{"formula": "Al3 Cu1 La1", "sg": "I4mm", "xc": "r2SCAN", "density of states within about 0.2 eV of the Fermi level [states/eV per atom]": 0.266, "Drude plasma energy (mean over directions) [eV]": 4.321, "Drude plasma energy (in the basal plane) [eV]": 4.554, "Drude plasma energy (along c) [eV]": 3.812, "resistivity times mean free path, ρλ (mean over directions) [10⁻¹⁶ Ω m²]": 20.54, "resistivity times mean free path, ρλ (in the basal plane) [10⁻¹⁶ Ω m²]": 18.85}
{"formula": "Au1 Ni1 Ta1 Ti1", "sg": "P4mm", "xc": "r2SCAN-L", "density of states within about 0.2 eV of the Fermi level [states/eV per atom]": 0.500, "mean Fermi velocity [10⁵ m/s]": 4.347}
{"formula": "Mo6AlSi", "sg": "Pm-3", "xc": "PBEsol", "density of states within about 0.2 eV of the Fermi level [states/eV per atom]": 0.492}
{"formula": "Ir1 La1 Ni1", "sg": "Imma", "xc": "HSE06", "density of states within about 0.2 eV of the Fermi level [states/eV per atom]": 0.463}
{"formula": "Ag2 S3 Sb1", "sg": "Imm2", "xc": "optB88-vdW", "density of states within about 0.2 eV of the Fermi level [states/eV per atom]": 0.344}
{"formula": "Bi1 O2 Y2", "sg": "I4/mmm", "case": "under uniaxial strain of +1.5% in the [100] direction", "xc": "mBEEF", "density of states within about 0.2 eV of the Fermi level [states/eV per atom]": 0.116, "uniaxial stress, positive in tension [GPa]": 1.063}
{"formula": "C3 Mo3 Nb1 Ta2", "sg": "P3m1", "xc": "PBEsol", "density of states within about 0.2 eV of the Fermi level [states/eV per atom]": 0.354, "shear modulus (Hill average) [GPa]": 157.6, "Young's modulus (Hill average) [GPa]": 396.2, "elastic constant C11 [GPa]": 513.6, "elastic constant C12 [GPa]": 131.6, "elastic constant C13 [GPa]": 164.9}
{"formula": "CoB (cobalt monoboride)", "sg": "P-6m2", "case": "in the RuB lattice", "xc": "PBEsol+SOC", "density of states within about 0.2 eV of the Fermi level [states/eV per atom]": 0.731, "mean Fermi velocity [10⁵ m/s]": 2.410, "largest spin moment on one atom [μB]": 0.354}
{"formula": "Ag6Al", "sg": "C2/m", "xc": "HSE06", "density of states within about 0.2 eV of the Fermi level [states/eV per atom]": 0.238}
{"formula": "Ga1 Ir1 Ru1 V1", "sg": "F-43m", "case": "external pressure of 3 GPa", "xc": "HSE06", "density of states within about 0.2 eV of the Fermi level [states/eV per atom]": 0.507, "spin polarisation near the Fermi level [%]": 96.13, "largest spin moment on one atom [μB]": 1.192}
{"formula": "ZrTiGe", "sg": "I4/mmm", "xc": "HSE12s", "density of states within about 0.2 eV of the Fermi level [states/eV per atom]": 0.835}
{"formula": "B4 Hf1 Ta1", "sg": "P6/mmm", "xc": "r2SCAN", "density of states within about 0.2 eV of the Fermi level [states/eV per atom]": 0.207, "shear modulus (Hill average) [GPa]": 234.5, "Young's modulus (Hill average) [GPa]": 553.6, "elastic constant C11 [GPa]": 621.4, "elastic constant C12 [GPa]": 110.2, "elastic constant C13 [GPa]": 168.5}
{"formula": "Ca2Mg3La", "sg": "P4/mmm", "xc": "HSEsol+SOC", "density of states within about 0.2 eV of the Fermi level [states/eV per atom]": 0.800}
{"formula": "Ir3 Pt1 Si4", "sg": "P4/mmm", "xc": "MS1", "density of states within about 0.2 eV of the Fermi level [states/eV per atom]": 0.521}
{"formula": "LaCu2Pt3", "sg": "Cmmm", "xc": "PBEsol", "density of states within about 0.2 eV of the Fermi level [states/eV per atom]": 0.463, "shear modulus (Hill average) [GPa]": 61.33, "Young's modulus (Hill average) [GPa]": 163.8, "Drude plasma energy (mean over directions) [eV]": 4.587, "resistivity times mean free path, ρλ (mean over directions) [10⁻¹⁶ Ω m²]": 13.78, "Poisson's ratio (Hill average)": 0.336}
{"formula": "S3 Se1 Sn1 V1", "sg": "P3m1", "xc": "SCAN+rVV10", "density of states within about 0.2 eV of the Fermi level [states/eV per atom]": 0.297, "spin polarisation near the Fermi level [%]": 42.05, "largest spin moment on one atom [μB]": 1.339}
{"formula": "Ga2 Ir2 Mg1 Y1", "sg": "P-3m1", "case": "ε_biax = +1% in the (0001) plane", "xc": "LDA+SOC", "density of states within about 0.2 eV of the Fermi level [states/eV per atom]": 0.309}
{"formula": "Ag1 Au5 Zn2", "sg": "I4/mmm", "xc": "SOGGA", "density of states within about 0.2 eV of the Fermi level [states/eV per atom]": 0.328}
{"formula": "Ba1 Ir2 Sb2", "sg": "I4/mmm", "xc": "PBEsol+SOC", "density of states within about 0.2 eV of the Fermi level [states/eV per atom]": 0.555}
{"formula": "Ga4 N1 P2 Sb1", "sg": "Pmm2", "xc": "r2SCAN", "density of states within about 0.2 eV of the Fermi level [states/eV per atom]": 0.103}
{"formula": "Pd1 Te4 Ti1", "sg": "P-3m1", "xc": "LDA", "remark": "doubtful: the average over energy may be far from the value at the Fermi level itself, and can even change the other way", "density of states within about 0.2 eV of the Fermi level [states/eV per atom]": 0.590}
{"formula": "Cu3 Ta1 Ti4", "sg": "P4/mmm", "xc": "PBEsol", "remark": "doubtful", "density of states within about 0.2 eV of the Fermi level [states/eV per atom]": 1.255}
{"formula": "Ir2RhAl3", "sg": "Cmmm", "case": "+2% biaxial strain in the (001) plane, other dimensions held", "xc": "HSE06", "density of states within about 0.2 eV of the Fermi level [states/eV per atom]": 0.194, "energy relative to the unstrained cell [meV/atom]": 17.91, "mean in-plane stress, positive in tension [GPa]": 10.30}
{"formula": "NbVFe", "sg": "Imma", "case": "+2.4% biaxial strain in the (010) plane", "xc": "PBEsol", "density of states within about 0.2 eV of the Fermi level [states/eV per atom]": 1.269, "spin polarisation near the Fermi level [%]": 3.57, "largest spin moment on one atom [μB]": 0.910, "energy relative to the unstrained cell [meV/atom]": 11.95, "mean in-plane stress, positive in tension [GPa]": 5.498}